Simulation summary

SrO2H2 (Pnma) by r²SCAN => atomization energy per atom 4.40 eV per atom
Ag2GeS3 (Cmc2_1) by r²SCAN => atomization energy per atom 3.38 eV per atom
Hg3Bi2S2Cl8 (C2/m) by r²SCAN => atomization energy per atom 2.35 eV per atom
Al3Na5F14 (P4/mnc), on the r2SCAN structure by diffusion Monte Carlo => atomization energy per atom 4.87 eV per atom